MgPd7As2Te2 in I4/mmm, neutral As-on-Pd antisite (12-fold site), 24-atom cell, from the pure elements
functional: TM
remark: doubtful: it includes the strain energy of another functional's geometry
defect formation enthalpy ΔHf: 0.2 eV

Pt5W in R32, #155, neutral W vacancy (V_W), W-rich limit, 24-atom supercell
functional: SOGGA
defect formation enthalpy ΔHf: 2.4 eV

LaCu4AsP2 in P4/nmm, neutral As vacancy, 32-atom cell, from the pure elements
functional: DFT-HSE06
remark: doubtful: it includes the strain energy of another functional's geometry
defect formation enthalpy ΔHf: 2.0 eV

Al2InSb3 in Pm, #6, neutral Sb antisite on the In site (Sb_In) (site 2 of 2), 48-atom supercell, elemental reference states
functional: DFT-r2SCAN
defect formation enthalpy ΔHf: 1.8 eV